Calculated properties

compound & case & method & remark & result \\
\hline
aqueous [Al(H3SiO4)2(H2O)4]⁺ & octahedral, singlet, ligand bound by 2 O, protonated at O ×6; ligand, in any protonation state: silicate & B3LYP-D4/C-PCM with 12 explicit outer waters & - & mean bond length from Al to the ligand's O 1.808 Å; mean bond length from Al to water 1.974 Å; number of hydrogen bonds donated to the outer waters 9; number of hydrogen bonds accepted from the outer waters 5 \\
amorphous In-Zn oxide (In:Zn = 5:1) & O atom (bonded to 2 In and 2 Zn; 3.37 Å from the defect) at an O vacancy holding one H (charge +1; as H on metal; the missing O was bonded to 4 In; nearest metals In at 2.0 Å, In at 2.2 Å, In at 2.8 Å, In at 3.0 Å and In at 3.6 Å) & LAK on r²SCAN geometries & such values missed their lab check; a learned potential made the glass & quadrupole coupling C_Q of ¹⁷O -2.90 MHz \\